Computed values

interstitial Na in amorphous In₂O₃, charge +1, mean over cells by DD-PBE0 on r²SCAN geometries (remark: not checked against measurements; a learned potential made the glass) => barrier to migrate 10 Å from its lowest site 2.12 eV
an extra Al atom in amorphous HfSiO4, charge +1, mean over cells by r²SCAN+rVV10 on r²SCAN geometries (remark: not checked against measurements; a learned potential made the glass) => barrier to migrate 10 Å from its lowest site 2.58 eV
interstitial Cu in amorphous Ta₃N₅, charge +2, mean over cells by r2SCAN (remark: not checked against measurements; a learned potential made the glass; charge or spin leaves the guest in some cells) => barrier to migrate 10 Å from its lowest site 2.09 eV
Sc_i in a-SiCN:H ([H] = 39 at.%), charge +1, mean over cells by DD-PBE0 on r²SCAN geometries (remark: not checked against measurements; the glass is a bond-switching model; an electronic state is unsure) => barrier to migrate 10 Å from its lowest site 4.05 eV
an extra Ir atom in amorphous HfO2, charge +1, mean over cells by DD-PBE0 on r²SCAN geometries (remark: not checked against measurements; a learned potential made the glass; a lower path may be missing) => barrier to migrate 10 Å from its lowest site 3.99 eV
Ca_i in a-SiCN:H ([H] = 39 at.%), charge 0, mean over cells by DD-PBE0 on r²SCAN geometries (remark: not checked against measurements; the glass is a bond-switching model; a lower path may be missing) => barrier to migrate 10 Å from its lowest site 2.70 eV
Co_i in a-SiCN:H ([H] = 39 at.%), charge +1, mean over cells by r²SCAN+rVV10 on r²SCAN geometries (remark: not checked against measurements; the glass is a bond-switching model) => barrier to migrate 10 Å from its lowest site 1.63 eV
interstitial Mg atom in Si-rich hydrogenated amorphous silicon nitride (a-SiN:H) containing 13 at.% H, charge 0, mean over cells by HSE06 on r²SCAN geometries (remark: not checked against measurements; the glass is a bond-switching model; a lower path may be missing) => barrier to migrate 10 Å from its lowest site 2.98 eV